Within DFT-PBEsol, Ag at the fcc Cu Σ27(115)[1-10] symmetric tilt grain boundary (one solute per 1.00 nm² of boundary area) (remark: the same calculation in r2SCAN missed its lab check) is found to have a segregation energy from a substitutional site in bulk Cu (negative if bound) (most stable site) of -0.48 eV. Within DFT (r2SCAN), Ti at the Cu(111)/TaN(0001) coincidence interface with Ta-terminated WC-type TaN (solute on an Cu site 1.1 Å from the interface, one per 0.66 nm², 4:3 cell match, 30° rotation, TaN strain -0.6% and -0.6%) (remark: not checked against measurements; an idealized interface, with no sites tried inside the TaN) is found to have a segregation energy from a substitutional site in bulk Cu (negative if bound) of 0.02 eV.